Calculated properties

Within r2SCAN, a nitrogen–tin defect pair (N(Si)–Sn(Si)) in Si (total magnetic moment 0 μB for q = +1 and 1 μB for q = 0) is found to have a mass-weighted displacement ΔQ between charge states +1 and 0 of 2.14 amu^½ Å and a largest atomic displacement between the +1 and 0 charge states of 0.30 Å. An ordered monolayer of the phosphonic acid C6H2F5O3P (R-PO(OH)2 → RPO3H* + ½ H2, R = pentafluorophenyl) on clean W(110) was studied in rev-vdW-DF2 (remark: this kind of calculation missed its lab check), where its energetically most favorable coverage on a per-molecule basis (out of 2.83, 3.54 and 4.04) equals 4.04 molecules/nm². The ligand transfer F* + B(CH3)3 → CH3* + BF(CH3)2, which hands CH3 to a top Al atom (originally bonded to 2 O and 2 F) on fluorine-passivated α-Al2O3(0001) with 10.2 fluorine atoms per nm² (1.37 nm² supercell) was studied in ωB97M-V//r²SCAN+rVV10 (remark: not checked against measurements; the starting site has a lower form), where its initial-state adsorption energy E_ads (negative values indicate binding) equals -0.41 eV, its reaction energy from the separated reactants to the separated products equals 0.04 eV, its E(adsorbed products) − E(separated reactants) equals -0.26 eV and its desorption energy (E_des) of the gas-phase product equals 0.30 eV. Within r²SCAN+rVV10, a Cl atom (in AlCl2; bonded to Al, and to Hf of the surface) of reacted AlCl3 (split into AlCl2 (on Hf and O) and Cl (on Hf)) on clean m-HfO2(001) (adsorbate coverage of 0.95 per nm²) (remark: the surface is metastable, as it has a lower form; other products may be lower) is found to have a chlorine–aluminum bond length of 2.23 Å, an adsorbate–surface Cl–Hf bond length of 2.74 Å and a z coordinate relative to the highest non-hydrogen atom of the slab without adsorbate of 1.3 Å. Within G0W0@ωB97X-D3(BJ)//ωB97X-D3(BJ), gaseous SnCl4(NMe3) (name: tetrachloro(trimethylamine)tin) is found to have an EB of occupied level 1 (numbered from the HOMO, degenerate levels grouped) of 10.9 eV. Within DD-PBE0 on HSE06 geometries, Ge on Al's site next to interstitial N in wurtzite AlN (space group P63mc) (charge -1, spin 1/2, about Cs symmetry, nucleus: Al with 4 N at 1.87 to 1.89 Å, 4.94 Å from the atom with the most spin, mean of 2 alike) (remark: this charge is never the stable one) is found to have an e²qQ/h of ²⁷Al of 2.21 MHz and a net spin within the atom's Voronoi cell of 0.004 electrons. EtSH adsorbed on Ge(111), with one H on each top Ge atom (coverage 0.80 × 10¹⁴ cm⁻², molecular state) was studied in HSE06-D3//r²SCAN+rVV10 (remark: not checked against measurements), where its E_ads (negative for stable adsorption) equals -0.35 eV. A Ga atom (bonded to 5 O and 1 H; to 4 O without the defect; 1.80 Å from the defect) at interstitial H (charge -1; as H on metal; nearest metals Ga at 1.7 Å, Ga at 1.8 Å, Ga at 2.6 Å, Ga at 2.9 Å and Ga at 3.2 Å) in amorphous Ga2O3 was studied in r2SCAN (remark: not checked against measurements; a learned potential made the glass; usually not the lowest form at this charge; without the cell's charged background, about 0.2 eV higher per unit of positive charge; with the core hole its sign may differ), where its initial-state Ga 1s binding energy relative to the average for gallium in the defect-free film equals -0.34 eV and its defect-induced initial-state shift in the Ga 1s binding energy of the same atom equals -0.48 eV. A tin–hydrogen defect pair (Sn(Ge)–H(i)) in zinc-blende Si0.5Ge0.5 (space group F-43m) (an ordered alloy, charge 0, spin 1/2, about C3v symmetry, nucleus: Si with 4 Ge at 2.40 Å, 6.14 Å from the atom with the most spin, mean of 3 alike) was studied in HSE06 (remark: this charge is never the stable one; sensitive to the k-mesh), where its net spin within the atom's Voronoi cell equals 0.013 electrons, its s contribution to the site's PAW-sphere spin magnetisation equals 0.001 electrons and its atomic p spin population ρp (PAW sphere) equals 0.005 electrons. An aluminum–tin defect pair (Al(Si)–Sn(Si)) in α-quartz SiO2 (charge +1, spin 1, about C1 symmetry, nucleus: Si with 4 O at 1.59 to 1.68 Å, 4.39 Å from the atom with the most spin) was studied in HSE06 (remark: HSE06, which gave the structure, may spread the hole too far; the isotropic part lacks core polarization), where its isotropic part of the ²⁹Si hyperfine tensor equals 14.1 MHz and its ²⁹Si dipolar hyperfine coupling T (A∥ = a_iso + 2T) equals -0.37 MHz. Within r2SCAN, intergranular diffusion of H along the Σ5 (210)[001] symmetrical tilt boundary in fcc Cu (remark: this method missed its lab check) is found to have an Em(H_i) along [001] of 0.17 eV and an Em(H_i) along [1-20] of 0.35 eV. Within HSE06 on r²SCAN geometries, a Zn atom (bonded to 4 O at 1.95 to 2.18 Å) in amorphous Ga-Zn oxide (Ga:Zn = 1:2) (defect-free, quenched sample 4) (remark: such values missed their lab check; a learned potential made the glass) is found to have a ⁶⁷Zn C_Q of 20.3 MHz. The band of the antisymmetric N-C stretch of CH3 bonded to N (mixed with the rock of CH3 bonded to N; the lower in wavenumber of 2 such; one mode per cell) at the reacting site before the step NMe2* + H* → HNMe2 (earlier: HNMe2 dissociates at a bond to H) on clean Ir(111) (1.0 nm² surface cell) was studied in PBEsol (remark: such values missed their lab check in r2SCAN+rVV10), where its ν̃_harm equals 987 cm-1. Within r2SCAN, a non-defective Si-N bond near the interface of a nitrided SiO2 layer on Si(001) (0.0 Å into the amorphous SiO2 from interface 2, total charge 0, reaction: Si-N + H2 → Si-H + H-N) (remark: one path at one site in one model; not checked against measurements) is found to have an activation energy of the forward reaction of 1.69 eV, a reverse reaction barrier of 1.11 eV and a reaction energy ΔEr (EFS − EIS) of 0.58 eV. Hafnium diffusing by the vacancy mechanism in tetragonal Ti2CN (space group I41/amd) (alloy with ordered site occupancy, diffusing atom at a Ti lattice site, forming a pair with a missing Ti atom) was studied in RPBE on r²SCAN geometries (remark: not checked against measurements; activation energies built on it missed their lab check), where its diffusion barrier along [100] equals 4.36 eV, its upper limit on the migration energy for diffusion in all three dimensions equals 4.97 eV and its E_saddle,max (solute hops) − E_min (solute–vacancy pair) equals 4.19 eV. PH3 on H-covered GaN(0001) where H occupies 3/4 of the top-layer Ga atoms (coverage 0.95 × 10¹⁴ cm⁻², molecular state) was studied in r²SCAN+rVV10 (remark: the slab has an unscreened polarization field), where its q_ads (Bader, net) equals 0.21 e and its adsorption-induced vacuum level shift equals -0.95 eV. an N dangling bond (backed by three Al) near the interface of Al2O3 on Al0.25Ga0.75N(0001) (1.1 Å into the Al0.25Ga0.75N from interface 2, the N face, (000-1), of Al0.25Ga0.75N against Al2O3, total charge 0, reaction: N-H → bare N + H on a nearby anion) was studied in HISS (remark: one path at one site in one model; not checked against measurements), where its activation energy of the forward reaction equals 1.79 eV, its reverse reaction barrier equals 0.49 eV and its reaction energy ΔEr (EFS − EIS) equals 1.30 eV. Within rev-vdW-DF2, SiHCl3(ads) → SiHCl2(ads) + Cl(ads) on Si-terminated CoSi2(111), iPr-dad-precovered at 0.7 nm⁻² (1.49 nm² cell, iPr-dad: 1,4-diisopropyl-1,4-diazabutadiene) (remark: not checked against measurements) is found to have an energy of reaction with all species adsorbed separately of -0.95 eV. chlorine adatom on Si-terminated MoSi2(112) (tetragonal) bearing 9.7 preadsorbed CO groups per square nanometre (supercell area of 1.24 nm²) was studied in rev-vdW-DF2 (remark: the surface itself rearranges; the layer rearranges into a lower form than its reference; the layer has a lower arrangement that the search missed; may include a further rebuilding of the surface), where its minimum adsorbate–surface Cl–Si distance equals 2.09 Å. Within r²SCAN ΔSCF on r²SCAN+rVV10 geometries, an I atom (bonded to Ti, and to 2 Ni of the surface) of intact adsorbed TiI4 on clean NiSi(010) (Pnma setting, b the shortest axis) (adsorbate coverage of 0.89 per nm²) (remark: its lab check passed, but had no case like this; the thin slab distorts; the surface is metastable, as it has a lower form; partly dissociated, with a bond stretched by over 18%; at best metastable, as a reacted form is lower) is found to have a binding energy of the I 3d5/2 photoemission line (zero at the Fermi level, calibrated using one measured line) of 619.49 eV. the ligand-exchange pathway from VOCl3 + Al(C2H5)3 to VO(C2H5)Cl2 + Al(C2H5)2Cl in the gas phase was studied in ωB97X-D3(BJ), where its molar entropy of the transition structure for elementary step 1 of 2 on the singlet PES relative to the separated reactants (298 K, 1 bar) equals -193.6 J/(mol K) and its ZPE(TS) − ΣZPE(separated reactants) for step 1 of 2 on the singlet path equals 5.6 kJ mol⁻¹. the transition state of the gas-phase oxidative addition WCp2 + GeH4 → WH(GeH3)Cp2 (triplet path) was studied in ωB97X-D3(BJ), where its length of the Ge-H bond being cleaved equals 1.72 Å, its Mayer bond order for the Ge-H bond being cleaved equals 0.51, its distance between the W and Ge atoms of the bond being made equals 2.82 Å, its W–Ge Mayer bond order (forming bond) equals 0.50, its distance between the W and H atoms of the bond being made equals 1.94 Å and its W–H Mayer bond order (forming bond) equals 0.39. Within PBEsol on HSE06 geometries, Ga-site Tc in InGaZnO₄ (IGZO) (space group #10) (Ga and Zn ordered in rows, charge 0, spin 2, about Cs symmetry) is found to have a net spin magnetization summed over all Ga sites of 0.06 electrons, a net spin magnetization summed over all In sites of 0.03 electrons, a net spin magnetization summed over all O sites of 0.85 electrons, a net spin magnetization summed over all Tc sites of 2.96 electrons and a net spin magnetization summed over all Zn sites of 0.09 electrons. Within HSE06, the magnesium–vacancy pair (Mg(C)–V(C)) in cubic diamond (C) (total magnetic moment 0 μB for q = 0 and 1 μB for q = -1, metastable configuration at q = -1) (remark: may be a broken-symmetry spin state; such values missed their lab check) is found to have a structural relaxation energy of the q = 0 state from the atomic positions of the q = -1 state of 0.15 eV, a Huang–Rhys factor on the q = 0 potential energy surface, starting from the q = -1 structure of 1.9, an energy of the effective phonon mode at charge 0, 1D configuration coordinate for the 0/-1 transition of 77 meV, a structural relaxation energy of the q = -1 state from the atomic positions of the q = 0 state of 0.13 eV, a Huang–Rhys factor on the q = -1 potential energy surface, starting from the q = 0 structure of 1.7 and an energy of the effective phonon mode at charge -1, 1D configuration coordinate for the 0/-1 transition of 78 meV.